r2SCAN meta-GGA gives intermetallic Zr3Fe8Sn [R3m] a volume scaling exponent of the magnetic moment of 0.98 and a bulk modulus B of 143 GPa.

r2SCAN+U predicts that ordered Ba0.2Sr0.8FeO3 [Cmmm] has a volume scaling exponent of the magnetic moment of 0.27 and a bulk modulus B of 160 GPa.

r2SCAN meta-GGA gives intermetallic VFePd6 [P4/mmm] a volume scaling exponent of the magnetic moment of 0.51 and a bulk modulus B of 187 GPa.

r2SCAN+rVV10 gives intermetallic Ba2IrGa2 [R-3m] a volume scaling exponent of the magnetic moment of 1.14 and a bulk modulus B of 22.5 GPa.

r2SCAN meta-GGA gives intermetallic Ti5Pt4Ga [P4/mmm] a volume scaling exponent of the magnetic moment of 1.05 and a bulk modulus B of 183 GPa.

r2SCAN meta-GGA predicts that VNiAs (vanadium nickel arsenide) [P-62m] has a volume scaling exponent of the magnetic moment of 1.55 and a bulk modulus B of 156 GPa.

r2SCAN meta-GGA predicts that YScMn2Si2 (yttrium scandium manganese silicide) [P4mm] has a volume scaling exponent of the magnetic moment of 0.75 and a bulk modulus B of 88.6 GPa.

r2SCAN meta-GGA predicts that FeRh2Se4 (iron rhodium selenide) [C2/m] has a volume scaling exponent of the magnetic moment of 0.34 and a bulk modulus B of 76.3 GPa.